At the r2SCAN meta-GGA level, NaLiTlBi (P4/nmm) shows a formation energy from the elements of -0.4 eV per atom.

According to r2SCAN meta-GGA, MnCo2Ga4 (112) (P4/mmm) has a surface energy γ of 1.4 J/m².

At the r2SCAN+U level, Bi2FeCrO6 (Pc) shows a volume of 12 Å³/atom.

At the r2SCAN meta-GGA level, GaAl2P3 (010) (Amm2) shows a surface energy γ of 0.9 J/m².

According to HSE06 hybrid DFT, Zn2Pt3O8 (C2/m) has a computed lowest direct bandgap of 2.68 eV.

At the Boltzmann equation in the hybrid HSE06 level, dipotassium hexafluoronickelate (Fm-3m) (temperature: 300) shows an average phonon broadening relative to mode frequency at room temperature from the BTE with the HSE06 hybrid functional of 27.10 %.

At the perturbation theory (r2SCAN) level, NaBiSe2 (Fd-3m) (temperature: 600, bands: hse06, carriers: electrons, doping: 19) shows an electronic dielectric constant supplied to AMSET of 9.3.

According to r2SCANh, zinc titanium nitride (P3m1) has a low-frequency dielectric constant of 205.

According to r2SCAN meta-GGA, ScMoC2 (P63/mmc) has a bulk modulus of 255 GPa.

According to r2SCAN+DMFT at 600 K with a fixed double counting, paramagnetic, with an assumed rate for phonons, V7Fe17Ga4Al4 (I4/mmm) (double counting: fixed, bands: r2scan, kelvin: 600) (remark: sensitive to the assumed scattering) has a Seebeck coefficient S of the paramagnetic phase at T = 600 K from DMFT of -79 μV/K.

According to HSE06 hybrid DFT, TlCaF3 (R3c) has a computed band-gap energy of 5.7 eV.

According to r2SCANh, Ti4Ta2O13 (C2/c) has a computed lowest direct bandgap of 3.82 eV, a computed SOC-corrected band gap of 3.82 eV, a mass per unit volume of 6.19 g/cc and a decomposition energy ΔEd (compound minus competing phases) of 27 meV/atom.

According to r2SCAN+U, FeTiTaO6 (P42nm) (remark: without LO-TO splitting) has an ω_max(Γ) of 841 1/cm.

According to Meep, on r2SCAN with the gap of HSE06, Pb6ZrO8 (P21/c) (gap: HSE06, wavelength: 248, period: 100, width: 30, height: 150) (remark: a lower bound) has a wire-grid polarisation extinction ratio for 248 nm light of 66.1 dB.

At the phonons alone in r2SCAN, at 300 K level, TbAs (Fm-3m) shows an electron mean free path λ at room temperature (r2SCAN) of 27.1 nm.

According to rev-vdW-DF2, trifluorosulfonium tetrafluoroborate (Pnma) has a magnetic moment of 0.0 μB per atom.

According to Boltzmann equation in PET-MAD, on a structure that the potential relaxed and DFT didn't, Na3VOS3 (Cmc21) (temperature: 300) has an average lattice thermal conductivity at room temperature from the Boltzmann transport equation with a machine-learned potential of 1.12 W/(m K), a κL along the highest-κL direction (BTE, MLIP, 300 K) of 1.41 W/(m K), a lowest directional lattice thermal conductivity at room temperature from the Boltzmann transport equation with a machine-learning interatomic potential of 0.89 W/(m K), a κL anisotropy (max/min) at room temperature from the phonon BTE with an ML potential of 1.57, an average isotopically pure lattice thermal conductivity at room temperature (BTE, machine-learning potential) of 1.15 W/(m K) and a phonon ⟨Γ/ω⟩ at room temperature (MLIP, BTE) of 6.96 %.

At the r2SCAN meta-GGA level, SrRh2P2 (I4/mmm) shows a formation energy from the elements of -1.1 eV per atom.

According to HSE06 hybrid DFT, Ca3PbSe4 (Pm-3m) has a computed lowest direct bandgap of 1.43 eV.

At the vdW-DF3-opt2 level, LiCuInI3 (Cmcm) shows a volume of 30 Å³/atom.

At the r2SCAN meta-GGA level, SrLa5BiSe7 (P1) shows a mass per unit volume of 6.47 g/cc, a decomposition energy ΔEd (compound minus competing phases) of 23 meV/atom and an E_coh per atom of 5.14 eV per atom.

At the r2SCANh level, IrTaO4 (I41md) shows a volume of 11 Å³/atom.

At the HSE06 hybrid DFT level, CsZnBrCl2 (Pnma) shows a computed lowest direct bandgap of 5.16 eV.

According to r2SCAN, of the electrons alone, at long wavelengths, Sr2Be2Al2O7 (R-3m) has a n_max − n_min of 0.068 and a refr. index of 1.598.